First-principles data

tetragonal TaW (P4/nmm) was studied in PET-OMat-S (machine-learned potential), where its mean atomic volume equals 17.1 Å^3/atom.

An Al(In) center in tetragonal CuInCl4 (I-4) (12.5% Al-doped) was studied in DFT (PBEsol), where its calculated largest gap near EF equals 1.315 eV and its calculated HOMO-LUMO gap equals 1.315 eV.